Computed values

LDA gives the (110) surface of La3InGe (space group Fmmm) (11.6 Å film) a density of states within about 0.2 eV of the Fermi level of 0.996 states/eV per atom.
r²SCAN predicts that Ir5NbTa4 (space group P4/mmm, no. 123) has a density of states within about 0.2 eV of the Fermi level of 0.749 states/eV per atom.
HSE06 gives the (10-10) surface of Ru4Pt (space group P63/mmc) (9.4 Å film) a density of states within about 0.2 eV of the Fermi level of 0.883 states/eV per atom.
HSE06 predicts that a (001)-oriented film of Al2NiPd6 (approximately 12 Å in thickness, {110}-oriented in the parent tetragonal frame, magnesium in place of the outermost aluminum) has a density of states within about 0.2 eV of the Fermi level of 0.270 states/eV per atom, a spin polarisation near the Fermi level of -12.50 % and a largest spin moment on one atom of 1.487 μB.
HSE06 gives a (110)-oriented film of Pt5Rh4 (thickness ≈ 12 Å, indexed as {100} in the underlying cubic cell, Ir substituted for the outermost Pt) a density of states within about 0.2 eV of the Fermi level of 1.017 states/eV per atom.
r²SCAN gives the (001) surface of HfCoGe (space group Pnma) (7.1 Å film) a density of states within about 0.2 eV of the Fermi level of 0.617 states/eV per atom.
r²SCAN predicts that the (10-10) surface of V2CrB6 (space group P6/mmm) (17.8 Å film) (remark: doubtful) has a density of states within about 0.2 eV of the Fermi level of 0.369 states/eV per atom, a spin polarisation near the Fermi level of -2.01 % and a largest spin moment on one atom of 1.884 μB.
HISS predicts that BiTi2Hf2Sb(100) (space group I4mm, no. 107) (5.9 Å thick) has a density of states within about 0.2 eV of the Fermi level of 0.701 states/eV per atom.
vdW-DF-cx gives In3CuIr2Mg3(10-10) (space group P-62m, no. 189) (6.6 Å thick) a density of states within about 0.2 eV of the Fermi level of 0.431 states/eV per atom.
HSE06 gives a (10-10)-oriented film of Al3IrCa3Si2 (thickness ≈ 12 Å, indices referred to the ordered cell, Ba substituted for the outermost Ca) a density of states within about 0.2 eV of the Fermi level of 0.432 states/eV per atom.
r²SCAN predicts that ZnRu2V(110) (space group Fm-3m, no. 225) (8.4 Å thick) has a density of states within about 0.2 eV of the Fermi level of 0.693 states/eV per atom.
WC gives MoRu2Co (space group P-6m2) a density of states within about 0.2 eV of the Fermi level of 1.124 states/eV per atom, a mean Fermi velocity of 3.648 10⁵ m/s, a spin polarisation near the Fermi level of -0.22 % and a largest spin moment on one atom of 1.368 μB.
HISS predicts that ZnZrSc2(110) (space group P4/mmm, no. 123) (6.8 Å thick) has a density of states within about 0.2 eV of the Fermi level of 1.117 states/eV per atom.
HSE06 predicts that the (100) surface of SrCrNiP2 (space group I-4m2) (3.8 Å film) has a density of states within about 0.2 eV of the Fermi level of 0.182 states/eV per atom, a spin polarisation near the Fermi level of 12.29 % and a largest spin moment on one atom of 3.122 μB.
HSEsol predicts that a (110)-oriented film of Co2NbMg (~11 Å thick, outermost Mg replaced by Ga) has a density of states within about 0.2 eV of the Fermi level of 0.368 states/eV per atom, a spin polarisation near the Fermi level of 19.00 % and a largest spin moment on one atom of 1.680 μB.
r²SCAN predicts that Co3Fe2 (space group R-3m, no. 166) (remark: not the ground state) has a density of states within about 0.2 eV of the Fermi level of 0.785 states/eV per atom, a spin polarisation near the Fermi level of -67.15 % and a largest spin moment on one atom of 2.718 μB.
r²SCAN predicts that AlCuCo(100) (space group P21/m, no. 11) (3.8 Å thick) has a density of states within about 0.2 eV of the Fermi level of 0.552 states/eV per atom, a spin polarisation near the Fermi level of -15.70 % and a largest spin moment on one atom of 1.808 μB.
PBEsol predicts that a (11-20) film of Zr3C (about 8 Å thick, with Ta for the outermost Zr) has a density of states within about 0.2 eV of the Fermi level of 1.175 states/eV per atom.
PBEsol gives Sn2Ti2Sc2O(100) (space group I4/mmm, no. 139) (6.2 Å thick) a density of states within about 0.2 eV of the Fermi level of 1.230 states/eV per atom.
HISS predicts that CoNbP(010) (space group Pnma, no. 62) (3.6 Å thick) has a density of states within about 0.2 eV of the Fermi level of 0.325 states/eV per atom.
r²SCAN gives the (110) surface of Zr2NbIn (space group P4/mmm) (9.9 Å film) a density of states within about 0.2 eV of the Fermi level of 1.247 states/eV per atom.
HSE06 predicts that the (10-10) surface of Mg2Pd3Sn (space group P-3m1) (7.8 Å film) has a density of states within about 0.2 eV of the Fermi level of 0.330 states/eV per atom.
HSEsol predicts that AlCoNb(010) (space group Pnma, no. 62) (7.7 Å thick) has a density of states within about 0.2 eV of the Fermi level of 0.452 states/eV per atom.
HSE06 predicts that a (100)-oriented film of NiCoIr2 (~7 Å thick, outermost Co replaced by Fe) (remark: doubtful) has a density of states within about 0.2 eV of the Fermi level of 0.400 states/eV per atom and a spin polarisation near the Fermi level of 3.14 %.
r²SCAN predicts that GaCu2Zr(10-10) (space group P63/mmc, no. 194) (3.6 Å thick) has a density of states within about 0.2 eV of the Fermi level of 0.844 states/eV per atom.
r2SCAN+SOC predicts that ZnPt5Rh4 (space group P4/mmm, no. 123) has a density of states within about 0.2 eV of the Fermi level of 1.320 states/eV per atom.
HISS predicts that AlNi2Nb(110) (space group P4/mmm, no. 123) (9.8 Å thick) has a density of states within about 0.2 eV of the Fermi level of 0.440 states/eV per atom.
PBEsol predicts that RhRuZr4(101) (space group P4/mmm, no. 123) (6.2 Å thick) has a density of states within about 0.2 eV of the Fermi level of 0.867 states/eV per atom.
PBEsol gives Mo2Nb(001) (space group I4/mmm, no. 139) (14.3 Å thick) a density of states within about 0.2 eV of the Fermi level of 1.139 states/eV per atom.
HSE06 predicts that a (0001)-oriented film of Pb3Ba (~14 Å thick, outermost Pb replaced by In) has a density of states within about 0.2 eV of the Fermi level of 0.681 states/eV per atom.
TASK gives AuPt3(110) (space group Pmmm, no. 47) (6.9 Å thick) (remark: doubtful) a density of states within about 0.2 eV of the Fermi level of 1.279 states/eV per atom.
GAM predicts that Zn4Ag(101) (space group I4/mmm, no. 139) (8.2 Å thick) has a density of states within about 0.2 eV of the Fermi level of 0.360 states/eV per atom.